With optPBE-vdW, we obtain for Ba2 Cu1 Zn1 (space group R3m) a ΔHf of -0.19 eV atom⁻¹.
Calculations on Ca1 Ni1 Si3 (space group I4mm) with DFT-r2SCAN yield a density of states within about 0.2 eV of the Fermi energy of 0.276 states/eV per atom, a polarization-averaged intraband plasma energy of 4.875 eV, a ħω_p,ab of 5.292 eV, a c-axis Drude plasma frequency of 3.909 eV, a bulk resistivity × MFP, directional mean of 15.73 10⁻¹⁶ Ω m² and a basal-plane ρλ of 14.09 10⁻¹⁶ Ω m².